Simulation summary

We ran PBEsol on a neutral native Mo interstitial in ordered W0.5Mo0.5Te2 (P-6m2) (24-site supercell) and found that its calculated occupied-unoccupied gap is 0.000 eV.
We ran SCAN on vanadium incorporated on the W sublattice in a sheet of tungsten disulphide (+0.5% in-plane biaxial strain, 25% V doping) and found that its work function Φ is 5.96 eV.
When InGa5P3As3(10-10) (P31m) (18.1 Å thick film) is calculated with PW91, the electron affinity χ is 4.08 eV.
We ran PBE on a neutral Cu interstitial in Al3BN4 (Cmc21) (32-atom simulation cell, with respect to the elemental phases) and found that its formation energy is 6.26 eV.